First-principles data

Crystal & Space group & System & Functional & Remark & Result \\
\hline
Co & #194 & step along [-12-10] on the (10-10) surface, vicinal surface: (20-21), unreconstructed, step height: one layer, terrace width: 7.9 Å, terrace termination: short d12, edge termination: 2nd lowest PBEsol energy, min. CN: 6 (Co), reported site: Co with CN 8, r_cut = 2.92 Å & DFT (PBEsol) & - & outward displacement from the bulk site (normal to the vicinal surface) -0.06 Å; mean change in its bond lengths from the bulk -1.2 %; centre of its occupied d states (relative to the Fermi level) -2.07 eV; atomic magnetic moment 1.78 μB \\
W & Im-3m & kink in the step along [1-11] on the (110) surface, unreconstructed, from the vicinal (15 10 -3) surface with kinks 10.0 Å apart and terraces 8.8 Å wide, mean over the W atoms with 12 neighbours within 3.28 Å & DFT (PBEsol) & - & outward displacement from the bulk site (normal to the vicinal surface) 0.04 Å; mean change in its bond lengths from the bulk -0.3 %; centre of its occupied d states (relative to the Fermi level) -2.66 eV \\
Pt & #225 & (311) slab, 15.4 Å thick slab, relaxed (1×1) surface cell, cleaved between planes 1.19 Å apart, topmost Pt atom & DFT (r2SCAN) & a lower, probably false magnetic state was set aside & outward displacement from the bulk site -0.18 Å; lateral displacement from the bulk site 0.20 Å; Bader charge -0.04 e; shortest Pt-Pt distance 2.658 Å \\
RuO2 & #136 & (101) slab, rutile structure, 15.3 Å thick slab, O-terminated on both sides, relaxed in a (1×1) surface cell, cleaved between atomic planes 0.99 Å apart, O atom 2.49 Å below the topmost atom & DFT (r2SCAN) & - & outward displacement from the bulk site -0.01 Å; lateral displacement from the bulk site 0.01 Å; Bader charge -0.87 e; shortest O-Ru distance 1.921 Å \\
TiN & #225 & open step along [11-2] on the Ti-ended (111) surface, one-layer unreconstructed step of the (243) vicinal (terraces 8.9 Å), PBEsol second-ranked edge termination at midway chemical potentials, lowest-coordinated Ti has 2 neighbours, stoichiometric, for the 5-fold N atom, 2.53 Å neighbour cutoff & DFT (PBEsol) & - & outward displacement from the bulk site (normal to the vicinal surface) 0.05 Å; mean change in its bond lengths from the bulk -2.1 % \\
WSi2 & - & step along [3-31] on the (110) surface, C11b structure, unreconstructed single-layer step on the vicinal (5 4 -3) surface, 10.2 Å terraces, averaged over Si atoms with 8 neighbours within 3.13 Å & DFT (PBEsol) & - & outward displacement from the bulk site (normal to the vicinal surface) 0.02 Å; mean change in its bond lengths from the bulk -0.1 % \\